| Formula | Case | Theory | Mean Bader charge before the modification (surface Ni bonded to 1 S of the added atoms) [e] | Mean Bader charge after the modification (surface Ni bonded to 1 S of the added atoms) [e] | Mean length of the intact back bonds to Al before the modification (surface Ni bonded to 1 S of the added atoms) [Å] | Mean length of the intact back bonds to Al after the modification (surface Ni bonded to 1 S of the added atoms) [Å] |
|---|---|---|---|---|---|---|
| bare NiAl(110) following sulfur adsorption, 4.3 × 10¹⁴ cm⁻² S added | 0.92 nm² surface cell | r2SCAN+rVV10 | -1.81 | -1.41 | 2.448 | 2.463 |